the (071) orthorhombic Cu₃Mg₄Hg₄Ga₃Te₁₄ surface [C222] was studied in r²SCAN, where its surface energy equals 0.3 J/m2.
The (111) surface of WOs [Pmma] was studied in r²SCAN, where its surface energy equals 3.0 J/m2.